First-principles data

* Ti<sub>3</sub>RhNi<sub>2</sub> in P4/mmm: DFT (r2SCAN) density 7.290 g/cm³, mean distance to the nearest neighbour 2.584 Å, lattice constant a 2.991 Å, lattice constant c 9.266 Å, mean distance from the Ti site to its first shell of neighbours 2.759 Å
* MgZn<sub>2</sub>S<sub>3</sub> in P3m1, pressurized to 0.5 GPa: hybrid DFT (HSE06) computed smallest direct gap 3.595 eV
* MoWPt10 in C2/m: EAM (force field) bulk modulus 237 GPa
* ordered Cs<sub>0.5</sub>K<sub>0.5</sub>CdAs<sub>0.25</sub>P<sub>0.75</sub> in Cm, pressurized to 0.5 GPa: CAM-B3LYP volume 30.8 Å³ per atom